compound, space group, case, method, remark, result, measured
In₃AlAsSb₃, P3m1, "neutral point defect As_Sb (site 1 of 3), 32-atom simulation cell, with respect to the elemental phases", r2SCAN+SOC, doubtful: it includes the strain energy of another functional's geometry, formation enthalpy -0.31 eV, -
Pb3O4, P42/mbc, "P substituting for Pb (6-fold site), 1 in 12", DFT-HSE06, -, calculated width of the largest electronic gap close to EF 0.789 eV; calculated electronic gap between occupied and empty levels 0.000 eV, "undoped Pb3O4 (red lead, P42/mbc): band gap = 2.14 eV"
Rb₂LiAs, Cmcm, -, DFT-PBEsol, -, cell parameter a 10.49 Å; lattice constant b 8.194 Å; length of lattice vector c 6.138 Å; density ρ 3.183 g/cm3; average distance from each atom to its closest neighbor 3.009 Å; shortest interatomic distance 2.496 Å, -
LiTlCl₄, C2/m, "neutral point defect V_Cl (next to 2 Li and 1 Tl), supercell size: 36 atoms", DFT (LDA), doubtful, total magnetic moment per cell 0.478 μB; largest single-site spin moment (m_max) 0.164 μB, -